Computed values

With DFT (r2SCAN), we obtain for In$_{2}$Ge$_{2}$O$_{7}$ (space group No. 227) (-0.75% biaxial strain in the (111) plane) a m$_{e}$* of 0.22 m_e.
Calculations on Ag$_{2}$InGa$_{4}$ (space group No. 12) with vdW-DF3-opt1 yield a DOS near E$_{F}$ (about ±0.2 eV) of 0.330 states/eV per atom.